Calculated properties

With r²SCAN, we obtain for P substituting for Te in Sc2SbTe (P4/mmm) (1 in 8) a substitution energy E_sub of -1.0 eV. Calculations on the Ta_Y defect in YAl (No. 221) (1 of 16 replaced) with MS0 yield a substitution energy E_sub of 2.4 eV. With r²SCAN, we obtain for the W_Ta defect in Ta3Sn (No. 223) (1 of 24 replaced) a substitution energy E_sub of 0.3 eV. Calculations on the O_S defect in a sheet of stannic sulfide (SnS2) (1 of 24 replaced) with PBEsol yield a substitution energy E_sub of -1.5 eV. Calculations on the Br_S defect (site 3 of 5) in Zr2Sn3S5Se5 (No. 156) (1 of 15 replaced) with HSE06+D3(BJ) (remark: doubtful: it includes the strain energy of another functional's geometry) yield a substitution energy E_sub of 0.2 eV. With PBEsol, we obtain for the Zn_Cu defect in Ba2Pd6CuP (No. 166) (1 of 4 replaced) a substitution energy E_sub of -0.6 eV. With SevenNet-0 (machine-learned potential), we obtain for Li substituting for Ga (site 4 of 4) in Ga7Al3 (P-1) (1 in 28) (remark: doubtful: the cells may differ in a second way, such as a distortion that only some of them made, so their differences needn't come from the stated change) a substitution energy E_sub of -0.7 eV. With MACE-MPA-0 (machine-learned potential), we obtain for the Co_Pd defect (12-fold site) in Pd2Ni (No. 12) (1 of 24 replaced) a substitution energy E_sub of 0.2 eV.